DFT results

Task: estimate the transition-state theory on optB88-vdW//r2SCAN+rVV10 (no better than guessing on published processes) result for the initial uptake of Mo(C6H6)2 after the inhibitor acetylacetone (enol) (100 Pa; a full layer wherever it stays) on bare W(110) against amorphous Si3N4 having 4.3 NH2 and 4.3 NH sites per nm² (at 10 Pa precursor) (remark: r2SCAN+rVV10 missed its lab check on sticking probabilities; first steps on ideal surfaces, not a film's selectivity; one patch of a glass that a learned potential made; the slab has a lower form; this approach missed its lab check on selectivity; uptake on Si3N4 may be too low; uptake on W(110) is rough).
Answer: base-10 logarithm of the uptake rate on W(110) relative to Si3N4 at 150 °C -5.4, base-10 logarithm of the uptake rate on W(110) relative to Si3N4 at 250 °C -4.6 and base-10 logarithm of the uptake rate on W(110) relative to Si3N4 at 350 °C -4.0